Computed values

crystal & case & functional & remark & shortest Se–N bond length (central atom to ligand) [Å] & maximum centre-to-ligand Se–N distance [Å] & ∠N–Se–N [degrees] \\
\hline
gaseous Se(NHMe)(NEtMe)⁺ & doublet, cation of: (ethylmethylamido)(methylamido)selenium & ωB97X-D3(BJ) & the ion is at best metastable & 1.772 & 1.796 & 101 \\